First-principles data

Compound & Symmetry & Case & Functional & Remark & Result \\
\hline
SnPb$_2$CGe$_2$ & I$\bar{4}$m2 & - & PBEsol & - & atomic volume 26 A^3/atom \\
TiRhZn & P4mm & - & PBEsol & - & lowest zone-centre optic mode frequency (negative when imaginary) 96.67 cm⁻¹; phonon contribution to the basal-plane electrical resistivity at 300 K 31.83 uOhm cm; phonon-limited electrical resistivity ρ$_c$ at 300 K 244.6 uOhm cm; electron-phonon coupling parameter 0.335; electronic mean free path at T = 300 K 7.379 nm \\
MoCoRh$_5$Ge & Pmmm & - & PET-OMat-S (machine-learned potential) & - & arithmetic mean of the Voigt and Reuss shear moduli 108.7 GPa; Hill-averaged Young's modulus 279.6 GPa; Poisson's ratio (Hill) 0.287; longitudinal wave velocity of the polycrystalline aggregate 5.706 km/s; aggregate shear-wave velocity V$_S$ 3.121 km/s; θ$_D$ from elastic constants 431.9 K \\
In$_3$IrAu$_2$ & P4/mmm & - & MACE-MPA-0 (machine-learned potential) & doubtful: it relaxed to a cell whose proportions differ from the given one's by over 8% & C$_{11}$ 87.46 GPa; C$_{12}$ 94.62 GPa; C$_{13}$ 90.31 GPa; C$_{33}$ 108.9 GPa; C$_{44}$ -1.05 GPa \\
Na3VH6 & R-3 & - & PBEsol & - & lowest zone-centre optic mode frequency (negative when imaginary) -68.61 cm⁻¹ \\
TiPtS$_3$Se & P3m1 & (0001) plane strained biaxially by +1.6% & HISS+SOC & - & calculated energy band gap 0.7 eV \\
SnGeSiN4 & Imma & - & r2SCAN & - & atomic volume 10 A^3/atom \\
Te2P2Se & R-3m & - & HSE06+D3 & - & atomic volume 24 A^3/atom \\